Computed values

formula; space group; case; theory; vacuum work function [eV]
tetragonal Ni₆GeTe₂ (100); I4mm; 5.5 Å thick film; optPBE-vdW; 4.7